{"formula": "cubic Pb4SeS3", "sg": "Pm-3m", "xc": "WC", "remark": "doubtful: it includes the strain energy of another functional's geometry", "excess enthalpy over a mechanical mixture of Fm-3m PbSe and Fm-3m PbS [meV atom⁻¹]": 10.37}
{"formula": "cubic Pb4Se3S", "sg": "Pm-3m", "xc": "B3PW91", "remark": "doubtful: it includes the strain energy of another functional's geometry", "excess enthalpy over a mechanical mixture of Fm-3m PbSe and Fm-3m PbS [meV atom⁻¹]": 10.21}